HSE06 ΔSCF on r2SCAN+rVV10 geometries run on amorphous HfO2 with 6.7 OH per nm², O atom (bonded to C and Ti) of intact adsorbed Ti(OMe)4, coverage 0.84 per nm² (remark: not checked against measurements; one small patch, and a learned potential made the glass; a bond of the surface opens) finished: core-level O 1s binding-energy shift (relative to O bonded to C and Ti in gaseous Ti(OMe)4) = -0.52 eV
r2SCAN+rVV10 run on cobalt cluster containing 3 atoms on alpha-cristobalite SiO2(101), single silanol density 4.9 per nm², lowest-energy structure found, unreacted with the surface (remark: this method missed its lab check; may include a change of the surface itself; rests on an intact structure that is metastable against reacting with the surface; the reference is hcp Co, though this method puts fcc lower) finished: formation energy per atom relative to the bulk metal = 3.00 eV